Simulation summary

Ge7Si25 (P1) / r²SCAN+SOC (remark: The undoped crystal's own electrons and holes change the coefficient by 10 μV/K or more up to 10¹⁸ per cm³ at 600 K and up to 10¹⁹ at 900 K, and the second set's often at heavier doping and lower temperature too. Those values hang on the gap, and on giving electrons and holes the same relaxation time. r2SCAN usually makes a gap too narrow. HSE06 gives these bands a gap of 1.03 eV) / undoped Seebeck coefficient with scattering by density of states (300 K) 667 μV/K
ZrCuSiAs (P4/nmm, No. 129) / r²SCAN+SOC (remark: The undoped crystal's own electrons and holes change the coefficient by 10 μV/K or more up to 10²¹ per cm³ at 300 K, up to 10²¹ at 600 K and up to 10²¹ at 900 K, and the second set's often at heavier doping and lower temperature too. Those values, of which some even have their sign reversed, hang on the overlap, and on giving electrons and holes the same relaxation time. r2SCAN can close a real gap. HSE06 gives these bands no gap) / undoped Seebeck coefficient with scattering by density of states (300 K) 1 μV/K / undoped Seebeck coefficient with scattering by density of states (600 K) 1 μV/K / undoped Seebeck coefficient with scattering by density of states (900 K) 0 μV/K
Sr$_{4}$SnTe$_{5}$ (I4/mmm, No. 139) / HSE06+SOC / undoped Seebeck coefficient with scattering by density of states (600 K) 49 μV/K / undoped Seebeck coefficient with scattering by density of states (900 K) 37 μV/K
Ag$_{2}$CuSbS$_{4}$ (I-42m, No. 121) / HSE06+SOC / undoped Seebeck coefficient with scattering by density of states (600 K) -565 μV/K / undoped Seebeck coefficient with scattering by density of states (900 K) -368 μV/K
Ba5Sb3F (I4/mcm) / HSE06+SOC / undoped Seebeck coefficient with scattering by density of states (600 K) 99 μV/K
Mg2Ir5B2As (P4/mbm) / r²SCAN+SOC (remark: The undoped crystal's own electrons and holes change the coefficient by 10 μV/K or more up to 10²¹ per cm³ at 300 K, up to 10²¹ at 600 K and up to 10²¹ at 900 K, and the second set's often at heavier doping and lower temperature too. Those values, of which some even have their sign reversed, hang on the overlap, and on giving electrons and holes the same relaxation time. r2SCAN can close a real gap) / undoped Seebeck coefficient with scattering by density of states (900 K) -9 μV/K
AuAlS$_{2}$ (P6$_{3}$/mmc, No. 194) / r²SCAN+SOC / undoped Seebeck coefficient with scattering by density of states (900 K) -1045 μV/K
ZrCuSiP (P4/nmm, No. 129) / r²SCAN+SOC (remark: The undoped crystal's own electrons and holes change the coefficient by 10 μV/K or more up to 10²¹ per cm³ at 300 K, up to 10²¹ at 600 K and up to 10²¹ at 900 K, and the second set's often at heavier doping and lower temperature too. Those values, of which some even have their sign reversed, hang on the overlap, and on giving electrons and holes the same relaxation time. r2SCAN can close a real gap. HSE06 gives these bands no gap) / undoped Seebeck coefficient with scattering by density of states (300 K) 3 μV/K / undoped Seebeck coefficient with scattering by density of states (600 K) 5 μV/K / undoped Seebeck coefficient with scattering by density of states (900 K) 5 μV/K
Bi$_{2}$O$_{2}$S (Pnnm, No. 58) / HSE06+SOC / undoped Seebeck coefficient with scattering by density of states (600 K) -1034 μV/K
α-LaS2 (P21/c) / HSE06+SOC / undoped Seebeck coefficient with scattering by density of states (600 K) -1008 μV/K
Ti$_{2}$FePtSb$_{2}$ (I-42d, No. 122) / HSE06+SOC / undoped Seebeck coefficient with scattering by density of states (900 K) 544 μV/K
CuHg2GaTe4 (I-42m) / HSE06+SOC / undoped Seebeck coefficient with scattering by density of states (300 K) -616 μV/K / undoped Seebeck coefficient with scattering by density of states (600 K) -307 μV/K / undoped Seebeck coefficient with scattering by density of states (900 K) -203 μV/K